Computed values

| Compound | Case | Theory | Remark | Result |
|---|---|---|---|---|
| ditantalum nitride (10-10)/K3OI(110) | - | r2SCAN+rVV10 | this method failed a lab check: work of separation | ideal work of separation 1.27 J/m^2 |
| indium arsenide/In0.25Al0.25Ga0.5Sb heterojunction on a (001) InAs substrate | - | HSE06+SOC | - | conduction-band offset (second layer minus the first layer) 1.098 eV; valence-band offset (first layer minus the second layer) -0.597 eV; computed band gap Eg of the first layer 0.300 eV; computed band gap Eg of the second layer 0.801 eV |
| bilayer CrSe2 | - | r2SCAN+rVV10 | - | perpendicular interlayer spring constant per unit area (k⊥) 77.6 GPa/nm; interlayer sliding stiffness 32.3 GPa/nm; vertical distance between the layers' facing surface atoms 2.831 Å |
| Zr5Ge3 on an α-Ga2O3(0001) substrate | - | DFT (r2SCAN) | - | γ_int -4.00 J/m^2 |
| interface between iridium(001) and beryllium aluminate (100) | - | r2SCAN+rVV10 | - | equilibrium interface separation deq 1.82 Å |
| potassium zinc fluoride (100)/AgScO2(01-12) | - | r2SCAN+rVV10 | - | ideal work of separation 1.00 J/m^2; minimum distance across the interface d_min 1.94 Å; interface dipole barrier -0.07 eV |
| Fm-3m CoSi2(111) on Im-3m W(111) | - | r2SCAN+rVV10 | - | ideal work of separation 4.17 J/m^2; minimum distance across the interface d_min 2.33 Å; CPD 0.88 eV |
| dimolybdenum carbide on an AlGaN2(10-10) substrate | - | r2SCAN with HSE06 band edges | this method failed its lab check | ΦBn 1.84 eV; ΦBp 2.34 eV |
| bilayer Ta3SBr7 | - | r2SCAN+rVV10 | this method failed a lab check: normal stiffness | perpendicular interlayer spring constant per unit area (k⊥) 53.4 GPa/nm |
| titanium carbide (100)/potassium hexachloropalladate(IV) (100) | - | r2SCAN+rVV10 | - | minimum distance across the interface d_min 2.66 Å; interface dipole barrier -0.25 eV |
| NbIr(110)/hafnium triselenide (001) | - | r2SCAN+rVV10 | this method failed a lab check: work of separation | ideal work of separation 2.45 J/m^2 |
| Fm-3m NdTe(100) on F-43m ZnTe(110) | - | r2SCAN+rVV10 with HSE06 band edges | this method failed a lab check: a barrier's change between two metals on one substrate; 4f levels left out | ΦBn 0.66 eV; ΦBp 1.38 eV |
| yttrium oxyorthogermanate (20-1)/molybdenum diselenide (0001) | - | r2SCAN+rVV10 | - | ideal work of separation 0.37 J/m^2; minimum distance across the interface d_min 2.70 Å; interface dipole barrier 0.10 eV |
| rhombohedral indium monoselenide (0001)/thallium(I) oxide (0001) | - | r2SCAN+rVV10 | - | ideal work of separation 0.26 J/m^2; minimum distance across the interface d_min 3.67 Å; interface dipole barrier 0.09 eV |
| molybdenum(100)/tribarium silicate (001) | - | r2SCAN+rVV10 with HSE06 band edges | this method failed a lab check: a barrier's change between two metals on one substrate | ΦBn 2.47 eV; ΦBp 2.47 eV |
| crystalline NbZrC2–zirconia interface, with 7 O/nm² at the interface | - | r2SCAN with HSE06 band edges | a learned potential made the glass; doubtful | ΦBp 4.204 eV |
| hafnium(0001)/Bi3Se4(0001) | - | r2SCAN+rVV10 | - | ideal work of separation 3.10 J/m^2; minimum distance across the interface d_min 2.60 Å; CPD -0.06 eV |
| Fd-3m C(110) on F-43m BN(110) | - | r2SCAN+rVV10 with dielectric-dependent hybrid r2SCAN band edges | this method missed its lab check | conduction-band offset (film minus the substrate) 0.88 eV |
| I-42d MgGeP2(100) on I-42d MgSiAs2(100), fit 2 | - | r2SCAN+rVV10 with dielectric-dependent hybrid r2SCAN band edges | not checked against measurements | valence-band offset (film minus the substrate) -0.25 eV; conduction-band offset (film minus the substrate) 0.04 eV |
| Ir2Si on an aluminum nitride (000-1) substrate | - | r2SCAN with HSE06 band edges | this method failed its lab check | ΦBn 2.08 eV; ΦBp 3.53 eV |
| Fd-3m Bi2Ir2O7(100) on P41212 SiO2(001) | - | r2SCAN+rVV10 with HSE06 band edges | this method failed a lab check: a barrier's change between two metals on one substrate | ΦBn 3.17 eV; ΦBp 4.39 eV |
| Si(111)/NiSi(101) heterointerface with B atoms occupying Si sites | incorporated dose: 1.95x10^14 at/cm2 | hybrid DFT (HSE06) | the Fermi level reaches a band edge; an idealized interface; the same calculation in r2SCAN failed its lab check | ΔφBn, doped minus clean interface 0.61 eV |
| C2/m TaAs2(100) on P63mc ZnS(0001)A [4H polytype] | - | r2SCAN+rVV10 with HSE06 band edges | this method failed a lab check: a barrier's change between two metals on one substrate | ΦBn 1.59 eV; ΦBp 1.85 eV |
| Pd7Se4(100)/zinc germanium phosphide (100) | - | r2SCAN+rVV10 | this method failed a lab check: work of separation | ideal work of separation 1.93 J/m^2 |